crystal & space group & system & lab value & theory & remark & valence band maximum below the vacuum level [eV] \\
\hline
InSbSeTe2 & R3m & sheet, 3 layers & - & DFT (LDA) & doubtful & 5.2 \\
GaSb (110) & - & 17.1 Å thin film & ionisation energy = 4.76 eV (single crystal, (110) face, photoelectric threshold) & DFT (LDA) & - & 4.6 \\
Mo$_{2}$S$_{3}$Se & Cm & nanosheet, 1L nanosheet & - & DFT (LDA) & doubtful & 6.2 \\
6H-CdI$_{2}$ & P$\bar{3}$m1 & nanosheet, 4-layer & - & DFT (LDA) & - & 6.2 \\
tetragonal ZrO$_{2}$ (100) & - & 5.4 Å thin film & - & DFT-PBEsol & - & 4.8 \\
Na$_{2}$BrF (110) & P4/mmm & 8.4 Å thin film & - & DFT-PBE & - & 6.5 \\
Pb4SSe3 & P4/mmm & (110) surface, 12.1 Å film & - & DFT-PBE & doubtful: the k-points may have missed a band edge, or a crossing of bands & 4.4 \\
K2PtCl6-type TiRb$_{2}$Cl$_{6}$ (111) & - & 17.7 Å thin film & - & DFT-PBE & - & 6.7 \\
wurtzite MgTe (10$\bar{1}$0) & - & 15.8 Å thin film & - & DFT (LDA) & - & 6.0 \\
wurtzite InSb (11$\bar{2}$0) & P6$_{3}$mc & 4.7 Å thin film & InSb (F-43m): ionisation energy = 4.8 eV (photoemission threshold) & DFT (LDA) & - & 5.2 \\
Mg$_{3}$P$_{2}$ (111) & Pn$\bar{3}$m & 3.5 Å thin film & - & DFT-r2SCAN & - & 4.3 \\
CsI & - & (110) thin film, thickness ~11 Å, K replacing the outermost Cs atoms & - & DFT (LDA) & - & 5.6 \\
Al2PAs & R3m & (11-20) surface, 9.9 Å film & - & rSCAN & - & 5.8 \\
SnGeS2Se2 & - & sheet & - & DFT-HSE06 & - & 6.5 \\
CrSBr & Pmmn & nanosheet, 2-layer & - & r2SCAN+rVV10 & - & 6.4 \\
4H-SnSe$_{2}$ & P6$_{3}$mc & nanosheet, 2-layer & - & PBE+D3(BJ) & - & 5.9 \\